We ran r²SCAN+rVV10 on Ga₄CoRu₂Sc (112̄0) in R3̄m, #166 (6.4 Å film) (remark: doubtful: it includes the strain energy of another functional's geometry) and found that its E_surf is 1.8 J m⁻².

We ran HSE on Pt₂BaAs (110) in I4̄2d, #122 (5.5 Å film) (remark: doubtful: it includes the strain energy of another functional's geometry) and found that its E_surf is 0.9 J m⁻².

We ran PET-MAD-S 1.6 (machine-learned potential) on Cd₂SPo (110) in I4̄2d, #122 (4.4 Å film) and found that its E_surf is 0.3 J m⁻².

When RhV₂C (112̄0) in P6₃/mmc, #194 (5.7 Å film) is calculated with HSE (remark: doubtful: it includes the strain energy of another functional's geometry), the E_surf is 3.1 J m⁻².

When CdTe (001) in Pnma, #62 (15.3 Å film) is calculated with GGA-PBEsol, the E_surf is 0.2 J m⁻².

We ran SevenNet-0 (machine-learned potential) on ordered Mg₀.₅Zn₀.₅O (100) in Pmmn, #59 (7.5 Å film) and found that its E_surf is 1.8 J m⁻².

When ZnRh₅Mo₄ (110) in P4/mmm, #123 (3.9 Å film) is calculated with GGA-PBEsol, the E_surf is 2.8 J m⁻².

We ran r²SCAN on ordered YP₀.₈Sb₀.₂ (112̄0) in R3̄m, #166 (8.0 Å film) and found that its E_surf is 1.4 J m⁻².

When the (010) surface of NbRh in P21/m (9.1 Å film) is calculated with LDA (remark: doubtful: it includes the strain energy of another functional's geometry), the E_surf is 2.6 J m⁻².

When the (110) surface of Ti5RhCo4 in P4/mmm (8.3 Å film) is calculated with GGA-PBEsol, the E_surf is 2.0 J m⁻².

We ran optB88-vdW on Mo₃TaC₂N₂ (112̄0) in P6̄m2, #187 (7.2 Å film) (remark: doubtful: it includes the strain energy of another functional's geometry) and found that its E_surf is 3.2 J m⁻².

When AuMnO₃ (100) in P2₁/m, #11 (13.3 Å film) is calculated with LDA+U (remark: not the ground state; doubtful: it includes the strain energy of another functional's geometry), the E_surf is 1.8 J m⁻².

We ran vdW-DF2 on InPt₂Sr₂ (010) in C2/c, #15 (5.9 Å film) (remark: doubtful: it includes the strain energy of another functional's geometry) and found that its E_surf is 1.0 J m⁻².

When the (11-20) surface of PbSnO3 in R-3 (8.2 Å film) is calculated with LDA (remark: doubtful: it includes the strain energy of another functional's geometry), the E_surf is 0.8 J m⁻².

When RhZrAs (110) in F4̄3m, #216 (6.4 Å film) is calculated with WC (remark: doubtful: it includes the strain energy of another functional's geometry), the E_surf is 1.9 J m⁻².

We ran HSE on the (110) surface of Sc3Au2Cu in P4/mmm (7.0 Å film) (remark: doubtful: it includes the strain energy of another functional's geometry) and found that its E_surf is 1.3 J m⁻².

We ran HSE12s on Sc₂O (100) in I4₁/amd, #141 (10.9 Å film) (remark: doubtful: it includes the strain energy of another functional's geometry) and found that its E_surf is 1.3 J m⁻².

When the (110) surface of TaRh8 in I4/mmm (11.4 Å film) is calculated with r²SCAN, the E_surf is 2.4 J m⁻².

When CoSrAsO₆ (112̄0) in P312, #149 (9.7 Å film) is calculated with r²SCAN, the E_surf is 0.8 J m⁻².

We ran r²SCAN on CuPdYLa (110) in F4̄3m, #216 (10.0 Å film) and found that its E_surf is 0.8 J m⁻².

We ran LDA on Cu₃Ag (110) in P4/mmm, #123 (5.7 Å film) (remark: doubtful: it includes the strain energy of another functional's geometry) and found that its E_surf is 1.9 J m⁻².

When NiCuMg₂Ge₂ (010) in Ibam, #72 (18.5 Å film) is calculated with HSE (remark: doubtful: it includes the strain energy of another functional's geometry), the E_surf is 0.9 J m⁻².

We ran HSE on Sc₃S₂ (112̄0) in R3̄m, #166 (3.6 Å film) (remark: doubtful: it includes the strain energy of another functional's geometry) and found that its E_surf is 1.2 J m⁻².

When the (010) surface of CoPTe in Pca21 (11.6 Å film) is calculated with GGA-PBEsol, the E_surf is 0.8 J m⁻².